First-principles data

AgAsIn2Se2 (I-4m2, #119) | r²SCAN+rVV10 | magnetic moment per atom: 0.00 μ_B/atom
AlO3V (R3c, #161) | DFT-HSE06 | magnetic moment per atom: 0.40 μ_B/atom